Zr$_3$Nb$_4$N$_7$ [Cm], neutral vacancy on the Nb sublattice (VNb) (site 1 of 4), 42-atom cell by r²SCAN -> electronic DOS in a window of about ±0.4 eV centered on the Fermi energy 0.315 states/eV per atom
TiRh$_8$(110) surface [I4/mmm], 22.8 Å film by r²SCAN -> nearest-neighbor distance averaged over all atoms 2.655 Å, film thickness measured between the outermost atomic centers 20.79 Å, shortest interatomic distance d$_{min}$ 2.612 Å
Sc$_2$Ni$_2$Si(100) surface [Immm], 7.8 Å film by SOGGA (remark: doubtful: it includes the strain energy of another functional's geometry) -> surface energy per unit area 2.00 J m⁻²
Ti$_9$NbZn$_2$ [P4/mmm], Ti-site Mg (MgTi) (site 2 of 4), 1 in 18 by HSE06 (remark: doubtful: it includes the strain energy of another functional's geometry) -> ΔE$_{sub}$ 0.55 eV
MgVI$_4$ [P2/m] by HISS (remark: doubtful) -> hole effective mass (harmonic mean over directions) 3.280 m_e
Sr$_3$Al$_2$Sn$_4$ [C2/m], Al-site In (InAl), 1 in 6 by PET-MAD-S 1.6 (machine-learned potential) -> ΔE$_{sub}$ -0.11 eV
PdN2O6 [P21/c], sheet, 1 layer by optB88-vdW -> hole effective mass (harmonic mean over directions) 3.201 m_e
V$_3$Ag$_2$ [I4/mmm], vanadium-site Ti (Ti$_\text{V}$) (8-fold site), 1 in 15 by HSE06 -> electronic DOS in a window of about ±0.4 eV centered on the Fermi energy 0.597 states/eV per atom